DFT results

rev-vdW-DF2//r²SCAN+rVV10 run on amorphous SiO2 with 4.1 OH per nm², bis(ethylbenzene)molybdenum adsorbed on a full inhibitor layer of acetic acid (bound by AcOH + OH* → C2H3O2* + H2O; 3.4 per nm²), 1.45 nm² cell (remark: not checked against measurements; one patch of a glass that a learned potential made; the slab has a lower form) finished: molecular adsorption energy (negative if bound) = -0.56 eV